First-principles data

Crystal; Space group; Case; Functional; Remark; Result
Nb2CN; Pmma; -; DFT-PBEsol; -; volume 10.7 Å³ per atom
TiPtGa; P63/mmc; -; DFT-PBEsol; -; lowest optical phonon at the zone centre (negative if imaginary) 88.42 cm⁻¹
tetragonal NaBVO4; #82; -; DFT-HSE06; -; net moment 0.14 μB per atom
orthorhombic BeZn3S2Se2; #35; -; DFT-r2SCAN; -; "lattice constant a 7.615 Å; lattice constant b 7.659 Å; lattice constant c 5.398 Å; density 4.507 g/cm³; mean distance to the nearest neighbour 2.254 Å"
cubic Cu3SbS4; #215; +1.2% uniaxial strain along [111]; DFT (LDA); -; density of states within about 0.2 eV of the Fermi level 0.281 states/eV per atom
trigonal MgZn7SSe7; #156; -; r2SCAN+rVV10; -; mean electron mass 0.15 electron masses
V5Si; R-3m; on the lattice of Ti5Si; DFT-PBEsol; doubtful: a control may not isolate what it is meant to, or may not be quite as described; density of states within about 0.2 eV of the Fermi level 1.330 states/eV per atom
orthorhombic ZrRuGa; #74; -; r2SCAN+SOC; -; energy of formation -0.58 eV per atom